Calculated properties

According to r2SCAN+U, triclinic CrScF5 (P-1) has a mass density of 3.04 g cm⁻³ and an energy above the convex hull of competing phases of 26 meV/atom. At the r2SCAN level, orthorhombic WFeBa3N5 (Cmc2_1) shows an E_form of -0.96 eV/atom. At the r2SCAN level, monoclinic HfZn4N4 (P2/c) shows an E_form of -0.40 eV/atom. At the r2SCAN+U level, triclinic NiBF6 (P1) shows an E_form of -2.40 eV/atom. According to r2SCAN, monoclinic IrCu2Sr2O5 (P2/m) (remark: the magnetic order is undecided) has a largest atom-resolved magnetic moment of 0.26 μB, a magnetization of 0.08 T, an unsigned degree of spin polarisation at EF of 100 % and a magnetic energy difference ΔE = E_other − EFM (lowest-energy other order) of 1 meV per magnetic atom. According to r2SCAN+U, monoclinic VZn3O5 (C2/m) has a mass density of 5.78 g cm⁻³. According to r2SCAN, Ca4TiAs4 (P-43n) has an E_form of -1.32 eV/atom. According to r2SCAN, orthorhombic AlGe3N5 (Cmc2_1) has a computed VBM–CBM gap of 1.99 eV.